Simulation summary

## monoclinic WV2O6 (C2, no. 5), ISPIN = 1
DFT-r2SCAN results
remark: doubtful: it includes the strain energy of another functional's geometry
ΔE with respect to the FM-initialized state: 488.7 meV per V atom

## tetragonal Nb2VPt (P42/mmc, no. 131), ↑↓↑↓ spin stacking of (110) planes
DFT-r2SCAN results
remark: doubtful: it includes the strain energy of another functional's geometry
ΔE with respect to the FM-initialized state: 27.07 meV per V atom

## VPt2S2Se4 (P-3m1), spins alternating (0001) planes
TM results
remark: doubtful: it includes the strain energy of another functional's geometry
ΔE with respect to the FM-initialized state: -0.79 meV per V atom

## rhombohedral VIn3O6 (R3, no. 146), ↑↓↑↓ spin stacking of (0001) planes
DFT-r2SCAN results
remark: doubtful: it includes the strain energy of another functional's geometry
ΔE with respect to the FM-initialized state: -5.08 meV per V atom

## D022 VPt3 (I4/mmm, no. 139), ↑↓↑↓ spin stacking of (001) planes
TM results
remark: doubtful: it includes the strain energy of another functional's geometry
ΔE with respect to the FM-initialized state: 2.26 meV per V atom

## cubic Cs2KVBr6 (Fm-3m, no. 225), ISPIN = 1
DFT (LDA) results
remark: doubtful: it includes the strain energy of another functional's geometry
ΔE with respect to the FM-initialized state: 699.7 meV per V atom

## Ca2VO4 (Pbam), no spin
DFT-r2SCAN results
ΔE with respect to the FM-initialized state: 625.7 meV per V atom

## monoclinic CsVSe2 (C2/c, no. 15), ↑↓↑↓ spin stacking of (110) planes
DFT (LDA) results
remark: doubtful: it includes the strain energy of another functional's geometry
ΔE with respect to the FM-initialized state: -0.54 meV per V atom